DFT results

crystal & functional & remark & result \\
\hline
CH4/NiSi(111) with mixed Ni/Si termination & rev-vdW-DF2 & - & change in zero-point energy upon adsorption 0.02 eV; net Bader charge of the adsorbate -0.02 e; adsorbate-induced work function change, one adsorbate per 1.16 nm² -0.04 eV; highest harmonic vibrational frequency of the adsorbate 3056 cm^-1 \\
CH3NH2 adsorbate on Al3Ti(110), Al-terminated & rev-vdW-DF2 & - & change in zero-point energy upon adsorption 0.08 eV; net Bader charge of the adsorbate -0.07 e; adsorbate-induced work function change, one adsorbate per 1.4 nm² -0.74 eV; highest harmonic vibrational frequency of the adsorbate 3373 cm^-1 \\
CH3CH2CH3 on Ru(10-11) & rev-vdW-DF2 & - & change in zero-point energy upon adsorption -0.03 eV; net Bader charge of the adsorbate 0.00 e; adsorbate-induced work function change, one adsorbate per 0.93 nm² -0.62 eV; highest harmonic vibrational frequency of the adsorbate 3010 cm^-1 \\
MoOBr3 on Mo(321) & rev-vdW-DF2 & some starts fell apart, so it may be short-lived & change in zero-point energy upon adsorption 0.01 eV; net Bader charge of the adsorbate -1.79 e; adsorbate-induced work function change, one adsorbate per 1.11 nm² 0.09 eV; highest harmonic vibrational frequency of the adsorbate 511 cm^-1 \\